monoclinic Fe$_{3}$Co$_{3}$Pd$_{2}$PtNi$_{3}$ (space group Pm, no. 6) by r²SCAN (remark: doubtful: it includes the strain energy of another functional's geometry) => mixing energy relative to FeCoPtNi and FeCoPdNi in the Pm structure 19.73 meV/atom